At the r2SCAN+rVV10 level, RuO4 adsorbed on a full inhibitor layer of (dimethylamino)trimethylsilane (bound by SiMe3(NMe2) → SiC5H14N* + ½ H2; 1.9 per nm²) on clean Ru(0001) (simulation cell cross-section 1.57 nm²) (remark: the inhibitors move aside, over an unknown barrier) shows a nearest-neighbour distance from the molecule's O to surface Ru of 1.97 Å, a precursor Ru height above the top non-hydrogen atom of the undisturbed layer of -1.5 Å and a net charge of the adsorbed molecule by Bader charge analysis of -1.65 e.